First-principles data

When GaCu<sub>2</sub>Ni<sub>3</sub> (P-3m1, #164) is calculated with PBEsol+DMFT, the largest paramagnetic-state d-shell local moment at long times is 0.078 Bohr magnetons and the max. d-shell μ<sub>inst</sub> is 0.976 Bohr magnetons.

When the Ru<sub>Co</sub> defect (next to 6 Co, 2 Ir and 4 W) in Co<sub>2</sub>IrW (Ama2, #40) (1 in 16) is calculated with GGA-PBEsol, the unit cell dimension a is 4.193 angstrom, the b is 9.124 angstrom, the cell parameter along the c axis is 5.218 angstrom, the mean distance between the dopant and its 12 nearest neighbours is 2.619 angstrom and the ΔV/V (per-atom volumes) is 0.804 %.

When TlGaO2 (C2/m) is calculated with r²SCAN, the unit cell dimension a is 10.40 angstrom and the b is 3.438 angstrom.

When ZnMgO<sub>2</sub>(100) (Pmma, #51) (6.4 Å film) is calculated with vdW-DF2, the EA is 3.42 eV.

When the Zn<sub>Au</sub> (q = 0) defect (site 1 of 3) in GaZn<sub>3</sub>Au<sub>4</sub>Sr<sub>2</sub> (P-4m2, #115) (30-atom cell, from the pure elements) is calculated with HSE (remark: doubtful: it includes the strain energy of another functional's geometry), the formation energy E<sub>f</sub> is 0.65 eV.

We ran GFN1-xTB (tight binding) on a neutral Si-on-Ge antisite in SiGe (P4122) (64-atom cell) and found that its calculated max. energy gap near E<sub>F</sub> is 0.206 eV and its calculated energy separation between the highest filled and lowest empty states is 0.206 eV. Measurements on Si0.5Ge0.5 (alloy, amorphous) find an optical gap of 1.43 eV (film, hydrogenated a-Si,Ge:H, about 50 at.% Ge, magnetron sputtered, Tauc plot).

We ran DFT-LDA on a neutral Sb vacancy (site 1 of 3) in Al4PSb3 (R3m) (32-atom cell) and found that its calculated energy separation between the highest filled and lowest empty states is 0.000 eV.

When Nb<sub>3</sub>Be<sub>2</sub> (P4/mbm, #127) is calculated with HSE, the mean density of states in a window of roughly ±0.4 eV centred on E<sub>F</sub> is 0.762 states/eV per atom.

When BiCuSr (R3m, #160) is calculated with GGA-PBEsol (remark: without LO-TO splitting), the highest Γ-point phonon frequency is 169 1/cm.

When the Br<sub>Se</sub> defect in Hg<sub>3</sub>MgSe<sub>4</sub> (P-43m, #215) (1 in 16) is calculated with r²SCAN, the unit cell dimension a is 6.172 angstrom, the mean distance between the dopant and its 4 nearest neighbours is 3.012 angstrom and the ΔV/V (per-atom volumes) is 2.170 %.

We ran r²SCAN on InCuPtHf (F-43m, #216) and found that its unit cell dimension a is 6.475 angstrom, its density is 13.51 g cm⁻³, its average nearest-neighbor distance is 2.804 angstrom and its smallest interatomic separation is 2.804 angstrom.

When Al<sub>4</sub>CuCo<sub>3</sub> (P4/mmm, #123) is calculated with HSE, the mean density of states in a window of roughly ±0.2 eV centred on E<sub>F</sub> is 0.241 states/eV per atom.

When Mo<sub>3</sub>TaC<sub>2</sub>N<sub>2</sub>(11-20) (P-6m2, #187) (7.2 Å film) is calculated with r2SCAN+SOC, the surface formation energy is 3.09 J m⁻².

We ran DFT-LDA on In<sub>5</sub>Sr (F-43m, #216) and found that its mean density of states in a window of roughly ±0.4 eV centred on E<sub>F</sub> is 0.566 states/eV per atom.

When the (110) surface of MoCo2Al (Fm-3m) (8.2 Å film) is calculated with GGA-PBEsol, the magnetic moment is 0.24 μB per atom.

When the v<sub>Rh</sub> (q = 0) defect in RhRuZr<sub>4</sub> (P4/mmm, #123) (24-atom cell) is calculated with r2SCAN+rVV10, the mean density of states in a window of roughly ±0.4 eV centred on E<sub>F</sub> is 0.810 states/eV per atom.

When Cu<sub>2</sub>Pt<sub>3</sub>(10-10) (P-3m1, #164) (7.0 Å film) is calculated with BEEF-vdW, the mean density of states in a window of roughly ±0.2 eV centred on E<sub>F</sub> is 0.986 states/eV per atom.

When the Cl<sub>Se</sub> defect (4-fold site) in SnSr<sub>2</sub>Se<sub>4</sub> (Ama2, #40) (1 in 16) is calculated with r2SCAN+D3(BJ)-ATM, the calculated max. energy gap near E<sub>F</sub> is 1.364 eV and the calculated energy separation between the highest filled and lowest empty states is 0.000 eV.

We ran r²SCAN on Mg8TaNb3O18 (P3) (remark: doubtful) and found that its direction-averaged hole mass m<sub>h</sub> (harmonic mean) is 1.396 m_0.

We ran r²SCAN on Sr2AuZn3 (Fmmm) and found that its mean density of states in a window of roughly ±0.4 eV centred on E<sub>F</sub> is 0.588 states/eV per atom.

We ran HSE on ZrScS (P4/nmm, #129) and found that its mean density of states in a window of roughly ±0.4 eV centred on E<sub>F</sub> is 0.551 states/eV per atom.

We ran HSE on Au substituting for Ag in Pd2AgSe4 (I41/amd) (1 in 4) and found that its mean density of states in a window of roughly ±0.4 eV centred on E<sub>F</sub> is 0.395 states/eV per atom.

We ran r²SCAN on the Pb<sub>Bi</sub> defect (site 1 of 2) in rhombohedral BiBaO<sub>3</sub> (1 in 6) and found that its unit cell dimension a is 6.173 angstrom, its cell parameter along the c axis is 14.96 angstrom, its mean distance between the dopant and its 6 nearest neighbours is 2.185 angstrom and its ΔV/V (per-atom volumes) is -0.738 %.

We ran rev-vdW-DF2 on Cu<sub>6</sub>Sr<sub>2</sub>As<sub>5</sub>(101) (I4/mmm, #139) (12.4 Å film) (remark: doubtful: the cells may differ in a second way, such as a distortion that only some of them made, so their differences needn't come from the stated change) and found that its mean density of states in a window of roughly ±0.2 eV centred on E<sub>F</sub> is 0.345 states/eV per atom.